DFT results

| Crystal | Space group | Case | experiment | Functional | Remark | Result |
|---|---|---|---|---|---|---|
| β-PbO | Pbcm | Ta substituting for Pb, 1 in 16 | undoped PbO (massicot, Pbcm): band gap 2.8 eV | DFT-HSE06 | - | computed width of the largest electronic gap close to EF 1.413 eV; computed ε(lowest unoccupied) − ε(highest occupied) 0.000 eV |
| Zr4Zn3Al | P4/mmm | neutral Zn vacancy (site 1 of 2), 32-atom cell, from the pure elements | - | DFT-HSE06 | doubtful: it includes the strain energy of another functional's geometry | ΔEf 2.06 eV |
| orthorhombic tantalum niobium molybdenum boride Ta2NbMoB4 | Amm2 | - | - | BEEF-vdW | - | reflectivity R(λ = 589 nm) 53.39 %; RI at 589 nm 3.151; k at 589 nm 3.132; RI at 193 nm 1.955; k at 193 nm 2.486 |
| A15 Cr3Ge | - | substitutional Mg on the Ge site (MgGe), sublattice concentration 1/8 | - | SevenNet-l3i5 (machine-learned potential) | - | substitutional energy 1.67 eV |